Simulation summary

## ZrPtGe (space group P63mc), (11-20) surface, 6.4 Å film
DFT-HSE06 results
work function φ: 4.41 eV

## Hf2Ti2Se7Te (space group Pm), freestanding sheet, 2L
SCAN+rVV10 results
remark: doubtful
work function φ: 5.33 eV

## D019 WIr3 (space group P63/mmc), (10-10) facet, 4.8 Å thick film
DFT-PBEsol results
work function φ: 5.07 eV

## LaCoBC (space group P4/nmm), (100) facet, 9.3 Å thick film
DFT-PBEsol results
work function φ: 3.42 eV

## BaMgAg (space group I4/mmm), (100) facet, 9.4 Å thick film
r²SCAN+SOC results
work function φ: 2.64 eV

## FeGa2Al6, (10-10) surface slab, thickness ≈ 12 Å, indices referred to the ordered cell, In substituted for the outermost Al
DFT-PBEsol results
work function φ: 4.31 eV

## Pb2STe (space group C2/m), (001) surface, 7.2 Å film
DFT-PBEsol results
work function φ: 3.98 eV

## Ti2Rh3Cu (space group P-3m1), (10-10) facet, 3.7 Å thick film
DFT-HSE06 results
work function φ: 4.13 eV

## Ba4PoI4 (space group C2/m), (110) surface, 9.2 Å film
DFT-PBEsol results
work function φ: 2.48 eV

## Ti4AlC2S (space group P-6m2), (11-20) facet, 4.7 Å thick film
DFT-HSE06 results
work function φ: 3.90 eV

## Pt4Pd3Sb (space group I4/mmm), (100) facet, 4.0 Å thick film
HSE12s results
work function φ: 5.29 eV

## α-YC2, (001) facet, 6.1 Å thick film
DFT-r2SCAN results
work function φ: 4.24 eV

## Ta4IrCo (space group P4/mcc), (101) facet, 3.9 Å thick film
DFT (LDA) results
work function φ: 3.93 eV

## MgInAl (space group P4/nmm), (100) facet, 10.8 Å thick film
r²SCAN+rVV10 results
work function φ: 3.96 eV

## La2YNi2B2N3 (space group I4/mmm), (100) facet, 5.5 Å thick film
DFT-HSE06 results
work function φ: 2.63 eV

## Ti3Zn2N (space group P4132), (001) facet, 10.1 Å thick film
DFT-HSE06 results
work function φ: 3.70 eV

## Co3NiAl3 (space group R3m), (11-20) facet, 5.3 Å thick film
DFT-PBEsol results
work function φ: 4.35 eV

## Mg5Ni (space group P4/mmm), (110) facet, 6.6 Å thick film
MVS results
work function φ: 3.66 eV

## Fe3Al, (10-10) film, about 9 Å thick ({10-10} on the underlying hexagonal axes), with Ni for the outermost Fe
DFT-HSE06 results
remark: doubtful
work function φ: 4.51 eV

## Ca4Zn2Al (space group R-3m), (0001) surface, 8.4 Å film
DFT-r2SCAN results
work function φ: 2.51 eV

## Be2Re, (10-10) surface slab, t ≈ 11 Å, outermost Be atoms replaced with Ga
DFT-PBEsol results
work function φ: 4.56 eV

## V3W3Mo (space group P-1), (001) facet, 12.1 Å thick film
DFT-PBEsol results
work function φ: 4.17 eV

## LaNi3Zn2 (space group Cmcm), (110) facet, 18.4 Å thick film
DFT-r2SCAN results
work function φ: 3.35 eV

## Hf2Zr3N4 (space group P-3m1), (10-11) facet, 8.2 Å thick film
DFT (LDA) results
work function φ: 3.25 eV